{"compound": "CdGaPS (11-20)", "space_group": "R3m", "system": "CdGaPS-terminated, with CdGaPS beneath, from the bulk band edges", "method": "r2SCAN", "E_vac − E_CBM [eV]": 4.1}
{"compound": "ZnGa2O4 (001)", "space_group": "Imma", "system": "terminated by a half-occupied layer of Ga2O4, with Ga beneath, from the bulk band edges", "method": "HSE06", "E_vac − E_CBM [eV]": 6.1}
{"compound": "B20 RuSi (111)", "system": "terminated by a half-occupied layer of Ru, with 3 Si beneath, from the bulk band edges", "method": "HSE06", "E_vac − E_CBM [eV]": 4.2}
{"compound": "NaCuZr2F11", "space_group": "P-1", "system": "(010) surface, ending in F over F and Zr, from the bulk band edges", "method": "HSE06", "E_vac − E_CBM [eV]": 4.7}